r²SCANh predicts that Li2HgSiSe4 [I-42m] has a magnetic moment per atom of 0.00 μ_B/atom.
r2SCAN meta-GGA predicts that triclinic Ba$_{8}$ScRh$_{7}$F$_{40}$ [P$\bar{1}$] has a magnetic moment per atom of 0.00 μ_B/atom.
r2SCAN meta-GGA predicts that orthorhombic Hg$_{6}$Tl$_{2}$Te [Fmmm] has a magnetic moment per atom of 0.00 μ_B/atom.
r2SCAN meta-GGA gives trigonal TiGe$_{2}$O$_{6}$ [P$\bar{3}$1m] a magnetic moment per atom of 0.00 μ_B/atom.
r²SCAN+U predicts that orthorhombic Sc$_{2}$GaVO$_{6}$ [Ibca] has a magnetic moment per atom of 0.00 μ_B/atom.
r2SCAN meta-GGA gives tetragonal Er$_{3}$Mg$_{4}$ [I4/mmm] (remark: 4f moments left out) a magnetic moment per atom of 0.00 μ_B/atom.
r2SCAN meta-GGA predicts that monoclinic La$_{7}$GaNb$_{24}$O$_{72}$ [Cm] has a magnetic moment per atom of 0.00 μ_B/atom.
r2SCAN meta-GGA predicts that monoclinic Gd$_{12}$Ta$_{3}$VO$_{28}$ [C2/m] (remark: the magnetic order is undecided) has a magnetic moment per atom of 0.00 μ_B/atom.
r2SCAN meta-GGA predicts that cubic W$_{15}$Mo$_{16}$Cr [F$\bar{4}$3m] has a magnetic moment per atom of 0.00 μ_B/atom.
r²SCAN+rVV10 gives cubic Li$_{2}$CuGe [F$\bar{4}$3m] a magnetic moment per atom of 0.00 μ_B/atom.
r2SCAN meta-GGA predicts that trigonal Sr$_{3}$Ga$_{3}$Ge$_{2}$SbO$_{14}$ [P321] has a magnetic moment per atom of 0.00 μ_B/atom.
r2SCAN meta-GGA predicts that tetragonal BeGa$_{2}$GeN$_{4}$ [I$\bar{4}$2m] has a magnetic moment per atom of 0.00 μ_B/atom.
HSE06 hybrid DFT predicts that columbite-(Fe) (iron(II) niobate) (remark: the magnetic order is undecided) has a magnetic moment per atom of 0.44 μ_B/atom.
r2SCAN meta-GGA gives CaB2C6 [Cmmm] a magnetic moment per atom of 0.00 μ_B/atom.
r2SCAN meta-GGA predicts that rhombohedral Cs$_{16}$OF$_{15}$ [R$\bar{3}$m] (remark: the magnetic order is undecided) has a magnetic moment per atom of 0.03 μ_B/atom.
r²SCAN+U gives cubic Sc$_{2}$Ti$_{2}$O$_{7}$ [Fd$\bar{3}$m] a magnetic moment per atom of 0.00 μ_B/atom.